- V2O5 (C2/m): r2SCAN+rVV10 formation energy per atom -2.46 eV atom⁻¹ [experiment: V2O5 (Pmmn): formation enthalpy -373 kcal/mol, or -2.31 eV/atom (298 K)]
- GdSb (Fm-3m): DFT (r2SCAN) formation energy per atom -1.35 eV atom⁻¹ [experiment: formation enthalpy -262 kJ/mol (300 K)]
- LiSr2Be2N3 (C2/c): r2SCAN+rVV10 formation energy per atom -0.99 eV atom⁻¹
- LiMoF4 (Cmmm): r2SCAN+U formation energy per atom -2.90 eV atom⁻¹
- BaCo3O6 (Cmcm): DFT (r2SCAN) formation energy per atom -1.73 eV atom⁻¹
- Cs3PbBr5 (C2/c): r2SCAN+rVV10 formation energy per atom -1.74 eV atom⁻¹
- TaI4 (Cmc2_1): r2SCAN+rVV10 formation energy per atom -0.53 eV atom⁻¹
- Be3Al2Si5C8 (R3m): DFT (LDA) formation energy per atom -0.20 eV atom⁻¹
- Ho3BiN (Pm-3m): DFT (r2SCAN) formation energy per atom -1.06 eV atom⁻¹
- Be4Cr3O13 (P-4): DFT (r2SCAN) formation energy per atom -2.13 eV atom⁻¹
- Ra2CrTaO6 (Fm-3m): r2SCAN+U formation energy per atom -3.05 eV atom⁻¹
- Ca2Ni9ZnH (Cmm2): DFT (r2SCAN) formation energy per atom -0.13 eV atom⁻¹
- LiMnS2 (C2/m): DFT (r2SCAN) formation energy per atom -1.16 eV atom⁻¹
- Pt2SnSb (P-6m2): DFT (r2SCAN) formation energy per atom -0.53 eV atom⁻¹
- Cs2CdI4 (C222_1): r2SCAN+rVV10 formation energy per atom -1.33 eV atom⁻¹
- body-centered cubic Li: DFT (r2SCAN) formation energy per atom 0.00 eV atom⁻¹